First-principles data

| compound | symmetry | system | theory | computed bandgap [eV] |
|---|---|---|---|---|
| Al6P5As | C222 | at 2 GPa | HSE06 hybrid DFT | 2.12 |
| LiLuC2O6 | R-3 | - | OFR2 | 4.54 |